- La4GaTe3 in P2/c: r2SCAN+rVV10 5d orbital population per La atom (occupied states) 2.1, occupied La 5d band center relative to the Fermi level -2.47 eV, 4f orbital population per La atom (occupied states) 0.1, occupied La 4f band center relative to the Fermi level -2.02 eV, 4s orbital population per Ga atom (occupied states) 1.2, occupied Ga 4s band center relative to the Fermi level -5.50 eV
- BaPd₂In₂ in I4/mmm: DFT-r2SCAN 5p orbital population per Ba atom (occupied states) 5.9, occupied Ba 5p band center relative to the Fermi level -13.63 eV, 4d orbital population per Pd atom (occupied states) 9.4, occupied Pd 4d band center relative to the Fermi level -2.92 eV, 5s orbital population per In atom (occupied states) 1.3, occupied In 5s band center relative to the Fermi level -5.53 eV
- SrPd₃AuIn in P-6m2: DFT-r2SCAN 4d orbital population per Pd atom (occupied states) 9.4, occupied Pd 4d band center relative to the Fermi level -2.61 eV, 5d orbital population per Au atom (occupied states) 9.7, occupied Au 5d band center relative to the Fermi level -4.55 eV, 5s orbital population per In atom (occupied states) 1.3, occupied In 5s band center relative to the Fermi level -5.95 eV
- NiIrCu2 in C2/m: DFT-r2SCAN 3d orbital population per Ni atom (occupied states) 8.9, occupied Ni 3d band center relative to the Fermi level -1.66 eV, 5d orbital population per Ir atom (occupied states) 8.1, occupied Ir 5d band center relative to the Fermi level -3.35 eV, 3d orbital population per Cu atom (occupied states) 9.7, occupied Cu 3d band center relative to the Fermi level -2.79 eV
- LaSc4Mg5 in P4/mmm: DFT-r2SCAN 5d orbital population per La atom (occupied states) 2.8, occupied La 5d band center relative to the Fermi level -1.08 eV, 4f orbital population per La atom (occupied states) 0.1, occupied La 4f band center relative to the Fermi level -0.62 eV, 3d orbital population per Sc atom (occupied states) 2.1, occupied Sc 3d band center relative to the Fermi level -0.88 eV
- Pd₂CuGe in Cmcm: DFT-r2SCAN 4d orbital population per Pd atom (occupied states) 9.3, occupied Pd 4d band center relative to the Fermi level -3.60 eV, 3d orbital population per Cu atom (occupied states) 9.8, occupied Cu 3d band center relative to the Fermi level -2.79 eV, 4s orbital population per Ge atom (occupied states) 1.5, occupied Ge 4s band center relative to the Fermi level -9.46 eV
- La₂MnPt₃Sb₄ in P-4m2: DFT-r2SCAN 5d orbital population per Pt atom (occupied states) 9.1, occupied Pt 5d band center relative to the Fermi level -3.96 eV, 5s orbital population per Sb atom (occupied states) 1.6, occupied Sb 5s band center relative to the Fermi level -10.29 eV, 5p orbital population per Sb atom (occupied states) 3.5, occupied Sb 5p band center relative to the Fermi level -4.15 eV
- NaBa₃PaO₆ in R-3c: DFT-r2SCAN 5p orbital population per Ba atom (occupied states) 5.9, occupied Ba 5p band centre relative to the VBM -10.70 eV, 6d orbital population per Pa atom (occupied states) 1.8, occupied Pa 6d band centre relative to the VBM -2.32 eV, 5f orbital population per Pa atom (occupied states) 1.6, occupied Pa 5f band centre relative to the VBM -1.15 eV
- CsCu₂PtCl₈ in R-3: r2SCAN+U+rVV10 5p orbital population per Cs atom (occupied states) 6.0, occupied Cs 5p band center relative to the Fermi level -6.68 eV, 3d orbital population per Cu atom (occupied states) 9.6, occupied Cu 3d band center relative to the Fermi level -2.85 eV, 5d orbital population per Pt atom (occupied states) 8.1, occupied Pt 5d band center relative to the Fermi level -4.46 eV
- UOBr in R-3m: r2SCAN+rVV10 6d orbital population per U atom (occupied states) 1.5, occupied U 6d band center relative to the Fermi level -5.13 eV, 5f orbital population per U atom (occupied states) 3.0, occupied U 5f band center relative to the Fermi level -0.61 eV, 2p orbital population per O atom (occupied states) 4.6, occupied O 2p band center relative to the Fermi level -5.91 eV
- Li₈PbSn₂ in R-3m: DFT-r2SCAN 5p orbital population per Sn atom (occupied states) 3.7, occupied Sn 5p band center relative to the Fermi level -1.98 eV
- LaAu₂Sn in Fm-3m: DFT-r2SCAN 5s orbital population per Sn atom (occupied states) 1.6, occupied Sn 5s band center relative to the Fermi level -7.18 eV, 5p orbital population per Sn atom (occupied states) 2.8, occupied Sn 5p band center relative to the Fermi level -2.85 eV
- Cs₂TlScI₆ in R-3: r2SCAN+rVV10 5p orbital population per I atom (occupied states) 5.5, occupied I 5p band centre relative to the VBM -1.32 eV
- Tl₃AgU₂S₆ in C2/m: r2SCAN+rVV10 6s orbital population per Tl atom (occupied states) 1.9, occupied Tl 6s band center relative to the Fermi level -5.23 eV, 6p orbital population per Tl atom (occupied states) 0.9, 4d orbital population per Ag atom (occupied states) 9.9, occupied Ag 4d band center relative to the Fermi level -3.91 eV, 6d orbital population per U atom (occupied states) 2.4
- Pt3IrTe8 in C2/m: r2SCAN+rVV10 5p orbital population per Te atom (occupied states) 4.1, occupied Te 5p band center relative to the Fermi level -3.78 eV
- Ba₂Pd₃Zn in Pmm2: DFT-r2SCAN 5p orbital population per Ba atom (occupied states) 6.0, occupied Ba 5p band center relative to the Fermi level -13.57 eV, 4d orbital population per Pd atom (occupied states) 9.6, occupied Pd 4d band center relative to the Fermi level -2.53 eV, 3d orbital population per Zn atom (occupied states) 10, occupied Zn 3d band center relative to the Fermi level -7.29 eV
- Cs3Bi2P3S12 in P21/c: r2SCAN+rVV10 3p orbital population per S atom (occupied states) 4.6, occupied S 3p band centre relative to the VBM -2.21 eV
- Ta₄Pd₃Se₁₂ in C2/m: r2SCAN+rVV10 4d orbital population per Pd atom (occupied states) 8.9, occupied Pd 4d band center relative to the Fermi level -3.94 eV, 5d orbital population per Ta atom (occupied states) 3.8, 4p orbital population per Se atom (occupied states) 4.3, occupied Se 4p band center relative to the Fermi level -3.65 eV
- BaSrAu2Ga2 in P-3m1: DFT-r2SCAN 4p orbital population per Ga atom (occupied states) 2.7, occupied Ga 4p band center relative to the Fermi level -2.07 eV
- Ni5ZnGa2 in I4/mmm: DFT-r2SCAN 3d orbital population per Ni atom (occupied states) 8.9, occupied Ni 3d band center relative to the Fermi level -1.93 eV, 3d orbital population per Zn atom (occupied states) 9.9, occupied Zn 3d band center relative to the Fermi level -7.45 eV, 4s orbital population per Ga atom (occupied states) 1.2, occupied Ga 4s band center relative to the Fermi level -7.79 eV
- HfSnF₆ in Fm-3m: DFT-r2SCAN 5d orbital population per Hf atom (occupied states) 1.4, occupied Hf 5d band centre relative to the VBM -4.75 eV, 5s orbital population per Sn atom (occupied states) 1.9, occupied Sn 5s band centre relative to the VBM -2.78 eV, 5p orbital population per Sn atom (occupied states) 0.6, occupied Sn 5p band centre relative to the VBM -4.97 eV
- monoclinic double perovskite Sr₂HoNbO₆: DFT-r2SCAN 5d orbital population per Ho atom (occupied states) 1.3, occupied Ho 5d band centre relative to the VBM -2.17 eV, 4d orbital population per Nb atom (occupied states) 2.5, occupied Nb 4d band centre relative to the VBM -3.11 eV, 2p orbital population per O atom (occupied states) 5.0, occupied O 2p band centre relative to the VBM -1.51 eV
- LaY₃O₆ in Ia-3: DFT-r2SCAN 5d orbital population per La atom (occupied states) 1.2, occupied La 5d band centre relative to the VBM -2.00 eV, 4f orbital population per La atom (occupied states) 0.3, occupied La 4f band centre relative to the VBM -0.89 eV, 4d orbital population per Y atom (occupied states) 1.2, occupied Y 4d band centre relative to the VBM -1.89 eV
- ScZr₂Ag in Cm: DFT-r2SCAN 3d orbital population per Sc atom (occupied states) 1.8, occupied Sc 3d band center relative to the Fermi level -1.18 eV, 4d orbital population per Zr atom (occupied states) 3.2, occupied Zr 4d band center relative to the Fermi level -1.19 eV, 4d orbital population per Ag atom (occupied states) 9.7, occupied Ag 4d band center relative to the Fermi level -5.26 eV